Q: What does r²SCAN give for Rh5GaB2 (Immm, orthorhombic)?
A: The C44 is 96.6 GPa, the C55 is 111 GPa and the C66 is 58.6 GPa.

Q: What does r²SCAN give for Pt3GaB (R32, rhombohedral)?
A: The C11 is 245 GPa, the C12 is 171 GPa, the C13 is 135 GPa, the C33 is 308 GPa, the C44 is 20.6 GPa and the C14 is 3.1 GPa.